DFT results

[HSE] 4H-silicon carbide, O_C–H_i complex, charge-state-specific ground-state geometry (remark: the pair may not be bound; not checked against measurements): ε(3+/+) − Ev = 0.39 eV, dε(+3/+1)/dP, referenced to the VBM = 7 meV/GPa, d[EC − ε(+3/+1)]/dP = -5 meV/GPa
[RPBE//r2SCAN+rVV10] SiO2(101) surface (α-cristobalite) bearing 4.9 OH/nm² as single silanols, reaction O-HfBr3* + H2S → O-HfBr2(SH)* + HBr (co-reactant's ligand exchange; following O-H* + HfBr4 → O-HfBr3* + HBr; the grafted Hf is bonded to one O and one OH of the surface), cell cross-section 1.63 nm² parallel to the surface (remark: not checked against measurements): ΔE_ads before reaction (negative if bound) = 0.02 eV, energy of the separated products relative to the separated reactants = 0.64 eV, reaction energy at the most stable site found, from separated reactants to separated products = 0.54 eV, ΔE_rxn from the separated reactants to the adsorbed products, prior to desorption = 0.63 eV, desorption energy of the gas-phase product = 0.00 eV
[PW6B95-D3(BJ)//ωB97X-D3(BJ)] product complex of the vapor-phase ligand redistribution ZrF4 + Al(C2H5)3 → Zr(C2H5)F3 + Al(C2H5)2F, spin multiplicity 1 (remark: not checked against measurements): ΔH(298 K) relative to separated reactants = -139.9 kJ/mol
[HSE] monoclinic hafnium oxide in P21/c, No. 14, Cu_Hf (remark: this method missed its lab check on levels): zero-phonon line for electron capture in charge state -1 = 4.19 eV, reorganisation energy λ for electron capture by a centre of charge -1 = 1.11 eV, avg. phonon energy (e⁻ capture at q = -1) = 58 meV, classical barrier for nonradiative electron capture in the -1 charge state = 2.15 eV, PL band maximum ħω_max for radiative capture of a CBM electron in charge state -1 = 3.08 eV, emission bandwidth at 300 K for electron capture by a center of charge -1 = 0.66 eV
[a collision-limit estimate on CCSD(T)//PBE0-D3(BJ)] gas-phase reaction InH2(SiH3) → InH2 + SiH3 (remark: not checked against measurements): log10 of an upper bound on the high-pressure rate constant in s⁻¹ at 200 °C = -12.4, log10 of an upper bound on the high-pressure rate constant in s⁻¹ at 300 °C = -7.4, log10 of an upper bound on the high-pressure rate constant in s⁻¹ at 400 °C = -4.0
[r2SCAN with HSE06 band edges] Pb2ZrTiO6 in R3m, In on Pb's site, on the 3a site with 9 O neighbours at a mean 2.77 Å (remark: this method missed its lab check): most positive thermodynamically stable charge state = 1 e, lowest value of q among the stable charge states = -1 e
[RPBE//r2SCAN+rVV10] dimerized Ge(100)-(2×1) with one terminal Ge-Br bond per dimer atom, etch step (*Ge)2(*GeBr)GeBr + HBr(g) → (*Ge)(*GeBr)GeBr2 + *GeH (HBr breaking the Ge-Ge back bond), computational cell spanning 1.28 nm² in the surface plane (remark: r2SCAN+rVV10 missed its lab check on barriers; a higher saddle may lie on the way; a lower path may exist): reaction barrier measured from the adsorbed initial state = 2.29 eV, transition-state energy relative to the separated reactants = 2.36 eV, ΔE‡_rev = 1.02 eV, overall energy barrier (largest rise from any state to a later one) = 2.36 eV
[r2SCAN+rVV10] hydroxylated ZrO2 (monoclinic) (-111), 4.5 bridging OH/nm^2, reaction O-H* + O-Zr(NEtMe)3* → (O)2Zr(NEtMe)2* + HNEtMe (later ligand exchange; following O-H* + Zr(NEtMe)4 → O-Zr(NEtMe)3* + HNEtMe; the grafted Zr is bonded to two O of the surface), cell cross-section 1.33 nm² parallel to the surface: ZPE correction to Ea = -0.14 eV